Computed values

compound	case	functional	remark	result
[SnF(H₂O)₅]3+ in water	octahedral coordination, spin singlet	ωB97M-V/SMD//B3LYP-D4 with no outer waters	-	HOMO eigenvalue -14.015 eV; LUMO energy level (E_LUMO, potentially a diffuse state) -0.958 eV; continuum solvation free energy ΔG_solv -2113.4 kJ mol⁻¹; magnitude of the dipole moment with the center of mass as origin 14.28 D
[Sc(H₂O)₇]3+ in water	capped octahedral, singlet	ωB97M-V/SMD//B3LYP-D4 with no outer waters	-	HOMO eigenvalue -12.753 eV; LUMO energy level (E_LUMO, potentially a diffuse state) 0.235 eV; continuum solvation free energy ΔG_solv -1905.3 kJ mol⁻¹; magnitude of the dipole moment with the center of mass as origin 4.63 D
aqueous [Al(H2PO2)(H2O)5]²⁺	octahedral, singlet, ligand bound by 1 O; ligand, in any protonation state: hypophosphite	ωB97M-V/SMD//B3LYP-D4 with no outer waters	-	HOMO eigenvalue -10.837 eV; LUMO energy level (E_LUMO, potentially a diffuse state) 0.333 eV; continuum solvation free energy ΔG_solv -959.3 kJ mol⁻¹; magnitude of the dipole moment with the center of mass as origin 14.34 D
[TiOCl₂(H₂O)₃]⁰(aq)	S = 0 state in a distorted octahedral environment	ωB97M-V/SMD//B3LYP-D4 with no outer waters	a structure keeps a stray imaginary mode	HOMO eigenvalue -10.181 eV; LUMO energy level (E_LUMO, potentially a diffuse state) 0.078 eV; continuum solvation free energy ΔG_solv -198.2 kJ mol⁻¹; electric dipole moment 17.08 D